Simulation summary

Within r²SCAN+rVV10, an unsupported 6-cation-layer ZrO₂ (101) slab cleaved from the tetragonal P42/nmc phase (Miller indices referred to the 3.6 × 3.6 × 5.2 Å cell, unpassivated, 1 Ce_Zr per 45 Å² surface cell, dopants in the outermost cation layer) (remark: not checked against measurements) is found to have an average effective coordination number of Ce of 6.5, an average nearest-neighbor bond length of Ce of 2.312 Å, a ⟨q_Bader⟩ of Ce of 2.39 e and an average change in host bond vectors far from the dopant sites of 0.02 Å.